Calculations on an O atom (neighbours Zn at 1.88 Å (which has 5 O), Zn at 1.90 Å (4 O), In at 2.05 Å (5 O)) in amorphous In-Zn oxide (In:Zn = 2:1) (defect-free, quenched sample 8, 1 eV broadening, energy scale calibrated to ZnO's measured peak) with r2SCAN with half a core hole (remark: such values missed their lab check; a learned potential made the glass) yield an O K-edge XANES onset energy at σ = 0.25 Mb of 531.11 eV, a centre of gravity of the oxygen K-edge X-ray absorption spectrum over 528–548 eV of 538.82 eV, an O K-edge XANES peak energy (peak 1 of 5) of 533.1 eV, an O K-edge photoabsorption peak location (no. 2 of 5) of 536.6 eV, an O K-edge photoabsorption peak location (no. 3 of 5) of 541.3 eV and an O K-edge NEXAFS peak position (4th of 5) of 543.7 eV. With LAK with a full core hole on r2SCAN geometries, we obtain for an O atom (neighbours Zn at 1.91 Å (which has 4 O), In at 2.05 Å (4 O), In at 2.25 Å (6 O), In at 2.52 Å (6 O)) in low-density a-InGaZnO4 (ρ = 5.53 g/cm³) (defect-free, melt-quenched sample 6, broadened by 1 eV, energy scale aligned to the experimental peak of ZnO) (remark: such values missed their lab check; a learned potential made the glass) an O K-edge XANES onset energy at σ = 0.25 Mb of 531.30 eV, a centre of gravity of the oxygen K-edge X-ray absorption spectrum over 528–548 eV of 538.49 eV, an O K-edge XANES peak energy (peak 1 of 4) of 533.3 eV, an O K-edge photoabsorption peak location (no. 2 of 4) of 535.0 eV, an O K-edge photoabsorption peak location (no. 3 of 4) of 541.8 eV and an O K-edge NEXAFS peak position (4th of 4) of 544.2 eV.